DFT results

[r2SCAN+SOC] Y9In3O2 [P-3m1], Cd substituting for In (site 1 of 2), 1 in 6: density of states within about 0.4 eV of the Fermi level = 0.772 states/eV per atom
[r2SCAN meta-GGA] BaCoGa4 [Pmma], neutral Ga-on-Co antisite, 24-atom cell: density of states within about 0.4 eV of the Fermi level = 0.342 states/eV per atom
[r2SCAN meta-GGA] Co₄Pt₅ [I4/mmm], gallium incorporated on the platinum sublattice (GaPt) (next to 8 Co and 4 Pt), substituted fraction x = 1/15: density of states within about 0.4 eV of the Fermi level = 0.752 states/eV per atom, spin polarisation near the Fermi level = -57.06 %, net spin moment of the cell = 28.3 μB, largest spin moment on one atom = 2.151 μB
[TM] Mn₂Fe₃Co [P3m1], ruthenium incorporated on the cobalt sublattice (RuCo), substituted fraction x = 1/6: density of states within about 0.4 eV of the Fermi level = 0.909 states/eV per atom, spin polarisation near the Fermi level = 57.32 %, net spin moment of the cell = 64.93 μB, largest spin moment on one atom = 2.432 μB
[WC] A15 V3Pt [Pm-3n], Cu substituting for Pt, 1 in 8: density of states within about 0.4 eV of the Fermi level = 1.242 states/eV per atom
[OFR2] Ta2Si [Pnma], neutral Si vacancy, 24-atom cell: density of states within about 0.4 eV of the Fermi level = 0.439 states/eV per atom
[WC] Ni₆Ge₂Si [P-62m], platinum incorporated on the nickel sublattice (PtNi) (13-fold site), substituted fraction x = 1/18: density of states within about 0.4 eV of the Fermi level = 0.360 states/eV per atom
[optB88-vdW] Pd₅HgAs [P4/mmm], neutral interstitial boron (Bᵢ), 28-atom supercell: density of states within about 0.4 eV of the Fermi level = 0.287 states/eV per atom
[HISS] BaSrPt₈B₂ [P6/mmm], gallium incorporated on the boron sublattice (GaB), substituted fraction x = 1/6: density of states within about 0.4 eV of the Fermi level = 0.341 states/eV per atom
[DFT (PBEsol)] MgFeRh₄Al₂ [P4/mmm], neutral magnesium antisite on the aluminum site (MgAl) (site 2 of 2), 32-atom supercell: density of states within about 0.4 eV of the Fermi level = 0.362 states/eV per atom, spin polarisation near the Fermi level = 15.01 %, net spin moment of the cell = 16.84 μB, largest spin moment on one atom = 3.186 μB
[HISS] La₂RuNi₃Si₄ [P-4m2], copper incorporated on the nickel sublattice (CuNi) (4-fold site), 16.7% Cu doping: density of states within about 0.4 eV of the Fermi level = 0.357 states/eV per atom
[r2SCAN meta-GGA] YNiO₃ [R-3c]: density of states within about 0.4 eV of the Fermi level = 0.114 states/eV per atom, spin polarisation near the Fermi level = 95.39 %, largest spin moment on one atom = 0.963 μB [lab value: YNiO3 (monoclinic perovskite, P21/c): ordered moment 0.7 μB (for Ni, Ni4+ site of charge-disproportionated structure)]